Simulation summary

When Mn at the Σ9 (221)[1-10] symmetric tilt boundary in face-centred cubic Cu (substituted for Cu, areal solute concentration 1.3 atoms/nm²) is calculated with LDA + Landauer transport (remark: the same calculation in r2SCAN missed its lab check on pure metals' clean boundaries; the functionals differ widely on the added resistance; what a magnetic solute adds depends strongly on the functional; may not be converged), the specific resistance of one spin channel alone (spin up) is 0.496 fΩ m² and the specific resistance of one spin channel alone (spin down) is 0.641 fΩ m².

When Mn substituting for Ni at the Σ5 (310)[001] symmetric tilt grain boundary in CsCl-type NiAl (3.86 solute atoms per nm²) is calculated with LDA + Landauer transport (remark: the same calculation in r2SCAN missed its lab check on pure metals' clean boundaries; what a magnetic solute adds depends strongly on the functional; may not be converged), the specific resistance of one spin channel alone (spin up) is 1.22 fΩ m² and the specific resistance of one spin channel alone (spin down) is 2.16 fΩ m².

When cobalt on the Al sublattice at the Σ3 (112)[1-10] symmetric tilt grain boundary in RuAl with the CsCl structure (solute coverage 2.29 atoms/nm²) is calculated with LDA + Landauer transport (remark: the same calculation in r2SCAN missed its lab check on pure metals' clean boundaries; what a magnetic solute adds depends strongly on the functional; the functionals differ on the solute's moment; may not be converged; its magnetic state is unsure), the specific resistance of one spin channel alone (spin up) is 2.09 fΩ m² and the specific resistance of one spin channel alone (spin down) is 2.29 fΩ m².

When Mn at the Σ3(111)[1-10] coherent twin boundary in fcc Rh (substituted for Rh, areal solute concentration 5.33 atoms/nm²) is calculated with PBEsol + Landauer transport (remark: the same calculation in r2SCAN missed its lab check on pure metals' clean boundaries; what a magnetic solute adds depends strongly on the functional; may not be converged), the specific resistance of one spin channel alone (spin up) is 0.313 fΩ m² and the specific resistance of one spin channel alone (spin down) is 0.660 fΩ m².